First-principles data

DFT (r2SCAN) gives AlNb2C MAX phase (10-10) in P63/mmc, #194 (13.4 Å film) a work function of 4.06 eV.

DFT (PBEsol) gives the (010) surface of NaO2 in Pnnm (11.1 Å film) a surface energy of 0.36 J/m2.

DFT (LDA) predicts that rhombohedral GaLaO3 has a formation energy of -2.98 eV/atom.

DFT (r2SCAN) predicts that the (100) surface of IrGa3 in P42/mnm (9.7 Å film) has a work function of 4.80 eV.